DFT results

[the Bethe-Salpeter equation (on r²SCAN's bands)] Se2S4O6F2 [P-1]: binding energy of the lowest singlet exciton by the Bethe-Salpeter equation = 0.923 eV, height of the first bright exciton above the lowest singlet = 394 meV, separation of the lowest singlet from the first that isn't dark = 123 meV, total oscillator strength of the first bright exciton = 0.48 per nm³, best-polarised oscillator strength of the first bright exciton = 1.4 per nm³, height of the lowest singlet exciton above the lowest triplet = 1080.9 meV
[the Bethe-Salpeter equation (on r²SCAN's bands)] CrKr2F10 [R-3m]: binding energy of the lowest singlet exciton by the Bethe-Salpeter equation = 3.465 eV, height of the first bright exciton above the lowest singlet = 1460 meV, separation of the lowest singlet from the first that isn't dark = 753 meV, total oscillator strength of the first bright exciton = 0.20 per nm³, best-polarised oscillator strength of the first bright exciton = 0.3 per nm³, height of the lowest singlet exciton above the lowest triplet = 602.4 meV
[the Bethe-Salpeter equation (on r²SCAN's bands)] SiSe2O6 [P-3]: binding energy of the lowest singlet exciton by the Bethe-Salpeter equation = 1.221 eV, height of the first bright exciton above the lowest singlet = 166 meV, separation of the lowest singlet from the first that isn't dark = 166 meV, total oscillator strength of the first bright exciton = 1.36 per nm³, best-polarised oscillator strength of the first bright exciton = 2.0 per nm³, height of the lowest singlet exciton above the lowest triplet = 771.5 meV
[the Bethe-Salpeter equation (on r²SCAN's bands)] winstanleyite (titanium tellurite), gap: G0W0: binding energy of the lowest singlet exciton by the Bethe-Salpeter equation = 0.526 eV, height of the first bright exciton above the lowest singlet = 0.000 meV, separation of the lowest singlet from the first that isn't dark = 0.000 meV, total oscillator strength of the first bright exciton = 0.40 per nm³, best-polarised oscillator strength of the first bright exciton = 0.4 per nm³, height of the lowest singlet exciton above the lowest triplet = 56.3 meV
[the Bethe-Salpeter equation (on r²SCAN's bands)] ScAcO3 [R-3c], gap: G0W0: binding energy of the lowest singlet exciton by the Bethe-Salpeter equation = 0.446 eV, height of the first bright exciton above the lowest singlet = 0.000 meV, separation of the lowest singlet from the first that isn't dark = 0.000 meV, total oscillator strength of the first bright exciton = 0.64 per nm³, best-polarised oscillator strength of the first bright exciton = 1.9 per nm³, height of the lowest singlet exciton above the lowest triplet = 45.6 meV
[the Bethe-Salpeter equation (on r²SCAN's bands)] AcKS2 [P6_3/mmc]: binding energy of the lowest singlet exciton by the Bethe-Salpeter equation = 0.498 eV, height of the first bright exciton above the lowest singlet = 106 meV, separation of the lowest singlet from the first that isn't dark = 106 meV, total oscillator strength of the first bright exciton = 1.22 per nm³, best-polarised oscillator strength of the first bright exciton = 1.8 per nm³, height of the lowest singlet exciton above the lowest triplet = 100.6 meV
[the Bethe-Salpeter equation (on r²SCAN's bands)] Na6TlN21 [R-3], gap: G0W0: binding energy of the lowest singlet exciton by the Bethe-Salpeter equation = 2.881 eV, height of the lowest singlet exciton above the lowest triplet = 1075.0 meV
[the Bethe-Salpeter equation (on r²SCAN's bands)] TiOCl2 [P63/mmc]: binding energy of the lowest singlet exciton by the Bethe-Salpeter equation = 0.588 eV, height of the lowest singlet exciton above the lowest triplet = 27.3 meV, best-polarised oscillator strength of the first bright exciton = 0.3 per nm³, total oscillator strength of the first bright exciton = 0.22 per nm³, separation of the lowest singlet from the first that isn't dark = 277 meV, height of the first bright exciton above the lowest singlet = 277 meV